When the reaction HCOOH* → HCO* + OH* on Ru(0001) precovered with 1.9 (EtCp) per nm² (simulation cell of 1.59 nm² in the surface plane) is calculated with rev-vdW-DF2, the C–O distance in the transition state, breaking bond is 1.97 Å, the magnitude of the imaginary vibrational wavenumber at the saddle point, slab kept rigid is 271 cm^-1, the total net Bader charge of the adsorbed species in the TS geometry is -0.85 e and the ΔE_ZPE‡ for the forward reaction is -0.04 eV.

When As on Al's site in alpha-Al2O3 (space group R-3c) (charge -3, spin 1/2, about C1 symmetry, nucleus: O with 3 Al at 1.77 to 1.84 Å, 2.35 Å from the atom with the most spin) is calculated with DFT-HSE06 (remark: this charge is never the stable one), the Fermi contact hyperfine coupling a_iso of ¹⁷O is -98.5 MHz, the axial component of the ¹⁷O hyperfine tensor, (A∥ − A_iso)/2 is -15.0 MHz, the C_Q(¹⁷O) is 3.49 MHz, the quadrupolar asymmetry parameter η_Q is 0.72, the Voronoi spin population of the atom is 0.100 electrons and the PAW-sphere s spin population of the atom is 0.011 electrons.

We ran DFT-r2SCAN on a free-standing [111] NW (diameter 1.27 nm) of aluminum (space group Fm-3m, No. 225) (55-atom repeat unit) (remark: this method missed its lab check on elements' work functions) and found that its electron work function is 4.19 eV.

We ran r2SCAN with half a core hole on an O atom (neighbours Ga at 1.90 Å (which has 4 O), Ga at 1.90 Å (4 O), Ga at 1.98 Å (4 O)) in amorphous InGaZnO4 (cooled at 3 K/ps) (defect-free, quenched sample 3, 1 eV broadening, energy scale calibrated to ZnO's measured peak) (remark: such values missed their lab check; a learned potential made the glass) and found that its O K-edge onset energy (σ = 0.25 Mb) is 532.78 eV, its center of gravity of the O K-edge absorption from 528 to 548 eV is 538.95 eV, its 1st peak energy in O K-XANES (of 2 peaks) is 537.6 eV and its photon energy of O K-edge absorption peak 2 of 2 is 539.5 eV.

When gallium arsenide (space group F-43m, No. 216) (stretched along [110], otherwise unconstrained) is calculated with RPBE, the true tensile stress at 1% strain is 0.96 GPa, the true tensile stress at 2.5% strain is 2.30 GPa, the true tensile stress at 5% strain is 4.27 GPa, the true tensile stress at 7.5% strain is 5.96 GPa, the true tensile stress at 10% strain is 7.35 GPa and the true tensile stress at 12.5% strain is 8.47 GPa.

We ran PBEsol ΔSCF on HSE06 geometries on an O atom (bonded to 4 Al at 1.88 to 2.15 Å; 1.8 Å into the amorphous Al2O3 from the interface) in a stack of Al2O3 on As-terminated In0.5Ga0.5As(001) (remark: atoms' shifts narrowly missed their lab check; one small model of the interface; the alloy is an ordered stand-in) and found that its O 1s core-level shift with respect to the mean binding energy in the a-Al2O3 interior is -0.42 eV, its initial-state shift ΔE_B of the O 1s level relative to its mean in the interior of the amorphous Al2O3 is 0.20 eV and its final-state (relaxation) component of the O 1s chemical shift referenced to the mean peak position inside the amorphous Al2O3 is -0.62 eV.

When the reaction SiCH3* + H* → CH4* + Si* on Si-terminated CoSi2(111) is calculated with harmonic transition-state theory on RPBE//rev-vdW-DF2, the log10 of the forward rate constant in site⁻¹ s⁻¹ at 200 °C and unit coverages is -11.6, the log10 of the forward rate constant in site⁻¹ s⁻¹ at 300 °C and unit coverages is -7.3, the log10 of the forward rate constant in site⁻¹ s⁻¹ at 400 °C and unit coverages is -4.2 and the log10 k_b (s⁻¹ per site, unit coverages) at 300 °C is -6.5.

We ran HSE06 (partly with r2SCAN force constants) + T-matrix and Boltzmann transport on interstitial Li in cubic BAs (space group F-43m) (charge +1, no free-carrier scattering, 1e20 defects/cm³) (remark: the same calculation in r2SCAN missed its lab check on dopants that give free carriers) and found that its average rate of phonon scattering by defects at 1.5 THz from bond-stiffness changes alone is 0.026 ns⁻¹, its average rate of phonon scattering by defects at 2 THz from bond-stiffness changes alone is 0.090 ns⁻¹, its average rate of phonon scattering by defects at 3 THz from bond-stiffness changes alone is 0.61 ns⁻¹, its average rate of phonon scattering by defects at 4 THz from bond-stiffness changes alone is 4.0 ns⁻¹, its average rate of phonon scattering by defects at 6 THz from bond-stiffness changes alone is 32 ns⁻¹ and its average rate of phonon scattering by defects at 8 THz from bond-stiffness changes alone is 28 ns⁻¹.

When a C atom (bonded to 2 H, N and C; one of 2 alike) of intact adsorbed trimethyl(pyrrolidino)silane on pristine TiN(100) (at a coverage of 0.86/nm²) is calculated with r2SCAN ΔSCF on r2SCAN+rVV10 geometries (remark: not checked against measurements; the hole is probably overscreened in this small cell), the core-level C 1s binding-energy shift (relative to C bonded to 2 H, N and C in gaseous SiMe3(NC4H8), after adding the adsorbate-free surface's work function) is -1.14 eV and the final-state (screening) part of the C 1s shift (relative to C bonded to 2 H, N and C in gaseous SiMe3(NC4H8), after adding the adsorbate-free surface's work function) is -1.97 eV.

We ran r2SCAN with HSE06 band edges on Mg on the Al site in α-aluminum fluoride (space group R-3c, No. 167) (each chemical potential set to the energy per atom of the pure element) (remark: not checked against measurements) and found that its midgap formation energy is 1.90 eV and its thermodynamically stable charge state at E_F = E_VBM + E_g/2 is -1 e.

We ran r2SCAN+rVV10 on the CH4/m-ZrO2(-111) adsorption system, fluorinated surface with 18.0 fluorine atoms/nm² (non-dissociative adsorption, θ = 0.75 nm⁻²) (remark: the surface is metastable, as it has a lower form) and found that its minimum non-bonding separation of adsorbate H from surface Zr is 3.32 Å and its largest change in C-H bond length on adsorption is 0.003 Å.

When a Si dangling bond (backed by two Ge and one Si) with P in place of the Si near the interface of HfO2/SiO2 on Si0.75Ge0.25(001) strained to Si (interface 4: lower (001) face of Si0.75Ge0.25 abutting SiO2, 0.6 Å into Si0.75Ge0.25) is calculated with DFT-HSE06 (remark: one site in one model; shallow levels aren't counted), the stable charge state across the Si0.75Ge0.25 band gap is 0.00 e.

When the reaction Co(tmeda)Cl2* → Co(CH3N(CH3)CH2CHN(CH3)CH3)Cl2* + H* on Al/Co-terminated CoAl(110) (tmeda: tetramethylethylenediamine) is calculated with r2SCAN+rVV10//rev-vdW-DF2 (remark: the same calculation in rev-vdW-DF2 missed its lab check; the energy of spin polarization is rev-vdW-DF2's; may be off by tenths of an eV, from the treatment of spin; may be too high, as its change with spin is borrowed; the slab's lower magnetic state isn't used), the energy barrier for the surface reaction from the adsorbed initial state is 1.40 eV.

We ran DFT-HSE06 on a near-interface Si vacancy in HfO2/Si(001) (0.3 Å into the Si from interface 1, the upper (001) face of Si against HfO2, at a site bonded to 2 O + 2 Si) (remark: one site in one model; this method missed its lab check) and found that its isotropic HFCC (29Si) of the atom with the largest spin population, charge state -1 is -224.9 MHz.

When the binding of SO4²⁻ to [Hg(H2O)6]²⁺ yielding [Hg(SO4)(H2O)5] + H2O in aqueous solution (ligand, in any protonation state: sulfate) is calculated with LC-ωPBE-D3(BJ)/SMD//B3LYP-D4 with no outer waters (remark: the same calculation in ωB97M-V/SMD missed its lab check; the method's mean absolute error on like measurements is 8.8 log units), the base-10 logarithm of the binding constant K at 25 °C is 10.2.

We ran ωB97M-V//ωB97X-D3(BJ) on gaseous GaH2(NiPr2) (name: (diisopropylamido)dihydridogallium) and found that its IP_vert is 7.94 eV.